At the r2SCAN+rVV10 level, CuAu(101) on Si-ended La2SiO5(010) (X1 oxyorthosilicate structure) (remark: this method failed a lab check: a work of adhesion's change between two substrates) shows a work of separation W_sep of 0.88 J/m^2, a work of adhesion Wad (at most 2γ_metal) of 0.88 J/m^2 and a Young–Dupré contact angle of 112 degrees. At the r2SCAN+rVV10 level, Si2CN4 (100) [Aea2] with a Pt2Ge (10-10) [P-62m] overlayer (remark: this method failed a lab check: work of separation) shows a work of separation W_sep of 1.50 J/m^2. At the r2SCAN+rVV10 level, Pd(111) on YTaO4(−111) (M′-fergusonite structure) (remark: this method failed a lab check: a work of adhesion's change between two substrates) shows a work of separation W_sep of 1.11 J/m^2, a work of adhesion Wad (at most 2γ_metal) of 1.11 J/m^2 and a Young–Dupré contact angle of 114 degrees. At the r2SCAN+rVV10 level, the Si-terminated La2SiO5 (010)/Pt (111) interface (remark: this method failed a lab check: a work of adhesion's change between two substrates) shows a work of separation W_sep of 1.03 J/m^2, a work of adhesion Wad (at most 2γ_metal) of 1.03 J/m^2 and a Young–Dupré contact angle of 121 degrees. At the r2SCAN+rVV10 level, Pa-3 PtAs2(110) on Pm-3m RbGeI3(110) shows a work of separation W_sep of 0.66 J/m^2, a closest atomic contact across the interface of 2.55 Å and an interface dipole potential step ΔV of -0.79 eV. According to r2SCAN+rVV10, the Mo2N (100)/W (110) interface has a work of separation W_sep of 4.57 J/m^2, a work of adhesion Wad (at most 2γ_metal) of 4.57 J/m^2, a Young–Dupré contact angle of 80 degrees and an interfacial distance of 2.27 Å. At the r2SCAN+rVV10 level, the OsO2 (101)/RuAl (110) interface (remark: this method failed its lab check) shows a work of separation W_sep of 2.88 J/m^2, a work of adhesion Wad (at most 2γ_metal) of 2.88 J/m^2 and a Young–Dupré contact angle of 86 degrees. At the r2SCAN+rVV10 level, HfSiS (001) [P4/nmm] with a MoSi2 (001) [I4/mmm] overlayer shows a work of separation W_sep of 0.95 J/m^2, a closest atomic contact across the interface of 2.41 Å and a work function difference (MoSi2 minus HfSiS) of -0.12 eV.